Simulation summary

When ordered Hf0.25Zr0.75WN [No. 107] is calculated with r2SCAN (remark: without LO-TO splitting), the highest Γ-point phonon frequency is 574 1/cm.